First-principles data

When the gas-phase dissociative electron attachment e⁻ + InO(OH) → In(OH)⁻ + O is calculated with r²SCAN-D4//ωB97X-D3(BJ) (remark: not checked against measurements), the thermodynamic energy threshold E$_{thr}$ at 0 K is 2.33 eV.